At the DFT (r2SCAN) level, LiSi3CN3 (space group Cmc2_1) shows a me* of 0.49 m_e. At the DFT (r2SCAN) level, TaTiZrLiC2S2 (space group R-3m) shows a ΔHf of -1.29 eV/atom. At the G₀W₀@r2SCAN (with r2SCAN's spin-orbit coupling added) level, InBrF2 (space group I4_1/amd) shows a calculated Eg^dir (G0W0+SOC) of 6.05 eV and a calculated G0W0+SOC direct–fundamental gap difference of 0.17 eV. At the r2SCAN+rVV10 level, IrGd5Te4 (space group I4/m) shows a volume per atom of 29.4 Å³/atom. According to DFT (r2SCAN), AlCoCaSrO5 (space group P2_12_12_1) has a total magnetic moment per atom of 0.00 μB per atom. According to r2SCAN+rVV10, Mo3NaSi6N12 (space group P-62m) has a total magnetic moment per atom of 0.00 μB per atom. According to DFT (r2SCAN), a Ti2HfC3(10-12) slab (space group P-3m1) has an adsorption energy of intact NH3 (r²SCAN) of -0.95 eV. According to r2SCAN+rVV10, a GaIn3Pt4Nb4(110) slab (space group P-43m) has a surface energy per unit area of 2.37 J/m².